* Ge64O [P-43m, #215]: r²SCAN mean atomic volume 22.6 Å3/atom
* NaVS2 [R3m, #160], (10-11) slab, S-terminated, with V beneath and, on the other side, S-terminated, with Na and V beneath: r²SCAN mean surface energy γ 0.57 J/m2, mean tensile surface stress τ (in-plane average) 0.0 N/m